Computed values

Crystal	Symmetry	Case	Theory	Remark	Result
La6AuAg2	No. 164	(10-10) surface, 9.4 Å film	MS1	doubtful: it includes the strain energy of another functional's geometry	surface energy 0.78 J m⁻²
LuTaO4	No. 12	(001) surface, 13.4 Å film	DFT-PBEsol	-	surface energy 1.21 J m⁻²
ordered In0.5GaAl0.5O3	No. 15	(001) surface, 10.4 Å film	r²SCAN+rVV10	-	ionization energy 6.92 eV
Lu2Sc4Zn5Si	No. 12	-	DFT-PBEsol	-	ΔEf -0.43 eV per atom
Ca2MoO5	No. 5	sodium on the calcium site (Na_{Ca}), 1 in 8	DFT-HSE06	-	lattice constant a 10.48 Å; b lattice parameter 4.380 Å; unit cell dimension c 6.429 Å; mean dopant–neighbour distance over the 6 closest atoms 2.505 Å; relative change in volume per atom 0.720 %
SrAl2TiO6	C2/c	(010) surface, 11.0 Å film	DFT-HSE06	-	theoretical direct gap Eg,dir 4.072 eV
MgC2	No. 136	palladium on the magnesium site (Pd_{Mg}), 1 in 16	DFT-HSE06	doubtful: the cell's symmetry or starting geometry may have kept it from a lower structure	theoretical largest energy gap near the Fermi level 3.214 eV; theoretical gap between the highest occupied and lowest unoccupied levels 3.214 eV
Rh2Ni	P-3m1	(10-10) surface, 9.1 Å film	MACE-MPA-0 (machine-learned potential)	-	surface energy 2.19 J m⁻²
Ni2PbPtO6	No. 146	niobium on the lead site (Nb_{Pb}), 1 in 4	DFT-r2SCAN	-	average DOS within approximately ±0.4 eV of the Fermi level 0.210 states/eV per atom; total spin magnetic moment of the cell 0.002 μB; largest local spin magnetic moment μ_spin 1.615 μB
Au	Fm-3m	-	HLE17	-	average DOS within approximately ±0.4 eV of the Fermi level 0.272 states/eV per atom
La3Bi7	No. 65	(100) surface, 9.7 Å film	DFT (LDA)	doubtful: it includes the strain energy of another functional's geometry	surface energy 0.59 J m⁻²
ordered CdS0.5Se0.5	No. 160	neutral vacancy on the cadmium sublattice (V_{Cd}) (site 4 of 8), 48-atom cell, from the pure elements	PET-MAD-S 1.6 (machine-learned potential)	-	defect formation enthalpy ΔHf 3.56 eV
NiPO4	No. 109	-	DFT-HSE06	-	net spin moment 0.17 μB/atom
Y2VAsO8	No. 119	-	PET-OMAD-S (machine-learned potential)	-	volume 13.2 Å^3/atom
CaAgCu4	No. 216	sodium on the calcium site (Na_{Ca}), 1 in 4	DFT-HSE06	-	average DOS within approximately ±0.4 eV of the Fermi level 0.280 states/eV per atom
BaZn2Al5	No. 71	-	DFT-PBEsol	-	volume 19.6 Å^3/atom
Co4NiCu2	No. 160	-	r²SCAN+rVV10	-	net spin moment 1.14 μB/atom
NiCo2S4	Fd-3m	-	DFT-PBEsol	-	average DOS within approximately ±0.4 eV of the Fermi level 0.531 states/eV per atom
In3GaAl2As6	Cm	-	DFT-HSE06	-	volume 25.4 Å^3/atom
Nb2MoAlC2	No. 156	neutral vacancy on the carbon sublattice (V_{C}) (site 4 of 4), 48-atom cell, from the pure elements	r²SCAN+SOC	doubtful: it includes the strain energy of another functional's geometry	defect formation enthalpy ΔHf 0.00 eV
NbWGe2Si2	No. 12	(100) surface, 8.1 Å film	DFT-r2SCAN	-	vacuum work function 4.34 eV
NiTa2F12	No. 2	2D sheet, 1 layer	DFT-r2SCAN	-	ionization energy 8.56 eV
Cu10Sn5Te13I2	P1	far pair	DFT-PBEsol	-	defect pairing energy (negative when pairing is favourable) -0.054 eV
AgCuTeO	P4/nmm	(100) surface, 11.3 Å film	OFR2	-	theoretical band gap 0.00 eV
ordered Mg0.5Zn0.5Te	-	slab model of the (110) surface, about 11 Å thick, with S for the outermost Te	DFT-r2SCAN	-	electron affinity 3.53 eV
Ca3Pt2Rh2Ge4	No. 71	neutral antisite platinum on the rhodium sublattice (Pt_{Rh}), 33-atom cell	HSE12s	-	average DOS within approximately ±0.4 eV of the Fermi level 0.320 states/eV per atom
ZrNi2Si2	P4/nmm	-	PET-OMat-S (machine-learned potential)	-	elastic stiffness constant C44 88.30 GPa; Poisson's ratio (Voigt–Reuss–Hill average) 0.340; polycrystalline P-wave velocity 6.214 km s⁻¹; aggregate shear-wave velocity VS 3.059 km s⁻¹; Debye temperature derived from elastic moduli 427.2 K
MgSc4PtCu2	R-3m	(10-10) surface, 4.0 Å film	PET-OMat-S (machine-learned potential)	-	surface energy 1.21 J m⁻²
Co2Sn3	No. 194	(0001) surface, 12.6 Å film	DFT-r2SCAN	-	average DOS within approximately ±0.2 eV of the Fermi level 0.651 states/eV per atom
α-PbO2	Pbcn	Cl substituting for O, 1 in 16	DFT (LDA)	-	theoretical gap between the highest occupied and lowest unoccupied levels 0.000 eV
Cs2ThBr6	No. 225	-	DFT-HSE06	-	average electron effective mass 1.29 m_0
IrSn2	Fm-3m	(311) surface, 9.6 Å film	DFT-r2SCAN	-	surface energy 1.22 J m⁻²